Computed values

When the (20-1) surface of Y2CoSi2 (C2/m) is calculated with r²SCAN, the work function is 2.68 eV.

We ran r2SCAN+rVV10 on AgCsNpS3 (Cmcm) (remark: the magnetic order is undecided) and found that its maximum magnetic moment on an individual atom is 2.99 Bohr magnetons and its μ_0M is 0.22 T.

When CdBe4Te5 (I-4) (temperature: 300) is calculated with r2SCAN+rVV10, the lattice thermal conductivity along the c axis at room temperature (BTE, r2SCAN) is 11.45 W/m-K.

When Hf3O8Sn (P2) (temperature: 300, grain: 20) is calculated with GGA-PBEsol, the phonon contribution to the thermal conductivity along c at room temperature (Peierls–Boltzmann equation, GGA-PBEsol) is 10.07 W/m-K.

When the (10-14) facet of Ge4Pd3 (R-3m) is calculated with GGA-PBEsol, the γ_surf is 0.94 J/m2.

We ran G0W0 with the Bethe-Salpeter equation (from r2SCAN) on tetragonal double perovskite CdO6Sr2W and found that its calculated G0W0+BSE optical gap is 3.85 eV, its energy of the lowest-lying direct excitonic state at the G₀W₀+BSE level is 3.85 eV and its calculated E_b of the optical-gap exciton is 1.09 eV.

When Cu12Al3Si (P4/mmm) is calculated with r²SCAN, the theoretical density is 7.59 g/cm3, the E_hull (compound itself excluded from the hull) is 16 meV/atom, the cohesion energy is 4.04 eV/atom and the N(E_F) is 0.28 per eV per atom.

When Cu2GeMgTe4 (I-42m) is calculated with TASK, the calculated difference between the minimum direct gap and the fundamental gap with the TASK functional is 0.09 eV.

When the (112) facet of O8SnZr3 (I-42m) is calculated with r2SCAN+rVV10, the γ_surf is 1.54 J/m2.

We ran a model fitted to full electron-phonon transport (PBEsol, on bands fitted to HSE06's, with spin-orbit coupling) on CdMgP4Si2 (I-4) (remark: not converged) and found that its peak directionally averaged thermoelectric power factor for holes, predicted by a model fit to full matrix elements is 8.9 μW/(cm K²).

We ran a fit to the RPA's screening (on r2SCAN's bands) on åkermanite (Ca2MgO7Si2) and found that its screening wave vector is 1.41 Å⁻¹.

We ran r²SCAN on Co7Ni (Fm-3m) and found that its atomic volume is 10.8 Å^3/atom.

When AgCaO4V (Pnma) is calculated with r2SCAN+U, the static dielectric constant is 11.5.

When Mn3Co4Ga (P4/mmm) is calculated with r²SCAN, the shear modulus is 116 GPa and the Young's modulus is 292 GPa.

When Cs2Se5 (P2_12_12_1) is calculated with r2SCAN+rVV10, the shear modulus is 7 GPa and the Young's modulus is 17 GPa.

We ran r²SCAN on Al2Pd (Fm-3m) and found that its r2SCAN resistivity of a square wire of width 8 nm at room temperature, including any spin-orbit correction is 15.9 uOhm cm, its Drude relaxation time at room temperature (r2SCAN, with any spin-orbit correction) is 10.5 fs, its ρ_ph(77 K) from Ziman's formula (r2SCAN, with any SOC correction) is 0.90 uOhm cm, its plasma frequency ω_p (r²SCAN, with any spin-orbit correction) is 8.54 eV, its temperature coefficient of resistivity (TCR) due to electron-phonon scattering at room temperature is 0.375 % per K and its resistivity anisotropy ρ_max/ρ_min (r2SCAN, with any spin-orbit correction) is 1.00.